{"compound": "CoFe(010)", "space_group": "Cmmm, orthorhombic", "system": "slab thickness = 6.0 Å", "method": "PET-OMat-S (machine-learned potential)", "surface energy σ [J/m^2]": 2.31}
{"compound": "InP (indium monophosphide)", "system": "(110) slab, slab thickness = 12.6 Å", "method": "DFT (PBE)", "surface energy σ [J/m^2]": 0.59, "expt.": "surface energy = 0.86 J/m² ((110) face, fracture surface energy)"}
{"compound": "covellite copper(II) sulphide(0001)", "space_group": "P6_3/mmc, hexagonal", "system": "slab thickness = 5.4 Å", "method": "PBE+D4", "remark": "doubtful: it includes the strain energy of another functional's geometry", "surface energy σ [J/m^2]": 0.96}
{"compound": "TaTe4 (tantalum tetratelluride)", "space_group": "P4/mcc, tetragonal", "system": "(100) slab, slab thickness = 19.9 Å", "method": "r2SCAN meta-GGA", "surface energy σ [J/m^2]": 0.11}
{"compound": "PdNiGe2", "space_group": "Pmn21", "system": "(100) surface, 3.5 Å film", "method": "DFT (PBE)", "remark": "doubtful: it includes the strain energy of another functional's geometry", "surface energy σ [J/m^2]": 1.07}
{"compound": "HfTiSi2", "space_group": "Pmn21", "system": "(100) surface, 7.4 Å film", "method": "revPBE", "remark": "doubtful: it includes the strain energy of another functional's geometry", "surface energy σ [J/m^2]": 1.75}
{"compound": "BSbO4(100)", "space_group": "I-4, tetragonal", "system": "slab thickness = 12.0 Å", "method": "MACE-MPA-0 (machine-learned potential)", "surface energy σ [J/m^2]": 1.05}
{"compound": "K2Au2GeSe4", "space_group": "Fddd", "system": "(010) surface, 14.0 Å film", "method": "DFT (PBE)", "surface energy σ [J/m^2]": 0.15}
{"compound": "IrGa3(100)", "space_group": "P4_2/mnm, tetragonal", "system": "slab thickness = 13.0 Å", "method": "r2SCAN meta-GGA", "remark": "doubtful: it includes the strain energy of another functional's geometry", "surface energy σ [J/m^2]": 1.53}
{"compound": "Hf2ZrMoPb2(001)", "space_group": "Immm, orthorhombic", "system": "slab thickness = 22.7 Å", "method": "PET-MAD-S 1.6 (machine-learned potential)", "surface energy σ [J/m^2]": 0.75}
{"compound": "NaCl-type lutetium monosulfide(110)", "system": "slab thickness = 11.3 Å", "method": "DFT (PBEsol)", "surface energy σ [J/m^2]": 1.20}
{"compound": "CuAu-type LiBi(110)", "system": "slab thickness = 9.4 Å", "method": "CHGNet 0.3.0 (machine-learned potential)", "surface energy σ [J/m^2]": 0.11}
{"compound": "GeSiCSn(11-20)", "space_group": "P3m1, trigonal", "system": "slab thickness = 7.5 Å", "method": "PW91", "remark": "doubtful: it includes the strain energy of another functional's geometry", "surface energy σ [J/m^2]": 0.78}
{"compound": "HgZnBiBr(11-20)", "space_group": "P3m1, trigonal", "system": "slab thickness = 7.0 Å", "method": "PBE+D3(BJ)", "remark": "doubtful: it includes the strain energy of another functional's geometry", "surface energy σ [J/m^2]": 0.20}
{"compound": "B2 nickel monoaluminide(110)", "space_group": "Pm-3m, cubic", "system": "slab thickness = 14.2 Å", "method": "EAM (force field)", "surface energy σ [J/m^2]": 1.89}
{"compound": "CsSbO2(001)", "space_group": "C2/c, monoclinic", "system": "slab thickness = 7.1 Å", "method": "MACE-MPA-0 (machine-learned potential)", "surface energy σ [J/m^2]": 0.26}
{"compound": "Sn2GeSeTe2(11-20)", "space_group": "P3m1, trigonal", "system": "slab thickness = 4.3 Å", "method": "DFT (PBEsol)", "remark": "doubtful: it includes the strain energy of another functional's geometry", "surface energy σ [J/m^2]": 0.26}
{"compound": "YSc2N3(110)", "space_group": "I4/mmm, tetragonal", "system": "slab thickness = 6.9 Å", "method": "PET-OMAD-S+D3(BJ) (machine-learned potential)", "surface energy σ [J/m^2]": 1.72}
{"compound": "ordered Sn0.5Ge0.5O2(010)", "space_group": "P2_1/c, monoclinic", "system": "slab thickness = 9.4 Å", "method": "PBE+D3(BJ)", "remark": "doubtful: it includes the strain energy of another functional's geometry", "surface energy σ [J/m^2]": 1.25}
{"compound": "NaFeAs", "space_group": "P4/nmm", "system": "(100) surface, 9.8 Å film", "method": "r2SCAN meta-GGA", "remark": "doubtful: it includes the strain energy of another functional's geometry", "surface energy σ [J/m^2]": 1.13}
{"compound": "ordered Ge0.5Si0.5O2(100)", "space_group": "P-42_1m, tetragonal", "system": "slab thickness = 8.6 Å", "method": "DFT-LDA", "surface energy σ [J/m^2]": 1.49}
{"compound": "SrCl2 (strontium dichloride)", "space_group": "Pnnm, orthorhombic", "system": "(010) slab, slab thickness = 16.6 Å", "method": "PET-OMAD-S (machine-learned potential)", "surface energy σ [J/m^2]": 0.25}
{"compound": "Ca2PbF6(10-10)", "space_group": "P-3m1, trigonal", "system": "slab thickness = 3.5 Å", "method": "SevenNet-0 (machine-learned potential)", "surface energy σ [J/m^2]": 0.42}
{"compound": "Si2CGe(11-20)", "space_group": "R3m, rhombohedral", "system": "slab thickness = 6.7 Å", "method": "DFT (PBEsol)", "surface energy σ [J/m^2]": 0.74}
{"compound": "TlCl", "space_group": "Fm-3m", "system": "(001) surface, 9.8 Å film", "method": "PET-OMAD-S (machine-learned potential)", "surface energy σ [J/m^2]": 0.10}
{"compound": "ZnTe", "space_group": "F-43m", "system": "(110) surface, 13.1 Å film", "method": "CHGNet 0.3.0 (machine-learned potential)", "surface energy σ [J/m^2]": 0.09, "expt.": "surface energy = 0.56 J/m² ((110) face, fracture energy, fracture experiments)"}
{"compound": "FeAs2", "space_group": "Pnnm", "system": "(100) surface, 5.2 Å film", "method": "DFT-LDA", "remark": "doubtful: it includes the strain energy of another functional's geometry", "surface energy σ [J/m^2]": 1.44}
{"compound": "Sc2InAlN4(010)", "space_group": "C2/m, monoclinic", "system": "slab thickness = 7.9 Å", "method": "PET-OMAD-S (machine-learned potential)", "surface energy σ [J/m^2]": 2.29}
{"compound": "RuGe(110)", "space_group": "Pm-3m, cubic", "system": "slab thickness = 4.3 Å", "method": "DFT (PBE)", "surface energy σ [J/m^2]": 1.40}
{"compound": "TiN (titanium(III) nitride)", "system": "(001) slab, slab thickness = 6.3 Å", "method": "DFT (PBE)", "remark": "doubtful: it includes the strain energy of another functional's geometry", "surface energy σ [J/m^2]": 1.28}
{"compound": "3R-copper indium oxide(11-20)", "system": "slab thickness = 8.4 Å", "method": "DFT (PBE)", "surface energy σ [J/m^2]": 0.83}
{"compound": "MgHgSeTe(11-20)", "space_group": "R3m, rhombohedral", "system": "slab thickness = 4.4 Å", "method": "DFT (PBEsol)", "surface energy σ [J/m^2]": 0.24}